First-principles data

DFT-r2SCAN gives a nanosheet of O1 Sn1 (uniaxial Δa/a_0 = -3%, with a the shortest lattice vector) a hole effective mass (harmonic mean over directions) of 2.920 m₀, an E_strained − E_unstrained of 0.016 meV atom⁻¹ and a uniaxial stress as force per unit width (positive for tension) of -0.055 N/m. PBE+D3(BJ) gives ordered In0.75Ga0.25Se in P3m1, #156 (+1% strain applied along the [0001] axis) a hole effective mass (harmonic mean over directions) of 0.145 m₀. DFT-PBE predicts that Cd4 Se3 Te3 Zn2 in Cm, #8 has a hole effective mass (harmonic mean over directions) of 0.156 m₀. DFT-PBE gives Li3 P1 S2 Se2 in Fmm2, #42 a hole effective mass (harmonic mean over directions) of 1.471 m₀. rev-vdW-DF2 predicts that O2 Sc2 Se1 in I4/mmm, #139 (under an applied pressure of 15 GPa) has a hole effective mass (harmonic mean over directions) of 0.457 m₀. DFT-PBE predicts that O9 Pb3 Ti2 Zr1 in P4mm, #99 ((001)-plane biaxial strain: +0.75%) has a hole effective mass (harmonic mean over directions) of 0.594 m₀. DFT-PBEsol gives ordered AgTa0.5Nb0.5O3 in R3, #146 (+3.6% (0001) biaxial strain, out-of-plane dimension fixed) (remark: doubtful) a hole effective mass (harmonic mean over directions) of 2.194 m₀. DFT-PBEsol predicts that ordered CdS0.5Se0.5 in P3m1, #156 has a hole effective mass (harmonic mean over directions) of 0.231 m₀. r2SCAN+D3(BJ) predicts that S2 Se1 in C2, #5 (remark: doubtful) has a hole effective mass (harmonic mean over directions) of 0.730 m₀. optB88-vdW predicts that HfSnSe4 in P-3m1 (-0.8% biaxial strain in the (0001) plane) has a hole effective mass (harmonic mean over directions) of 0.274 m₀. DFT-r2SCAN predicts that CsNiCl3-type CsCdBr3 (+1% [0001] uniaxial strain, lateral dimensions fixed) (remark: doubtful) has a hole effective mass (harmonic mean over directions) of 0.970 m₀. GLLB-SC predicts that Al2InGaO6 in R3 has a hole effective mass (harmonic mean over directions) of 2.112 m₀.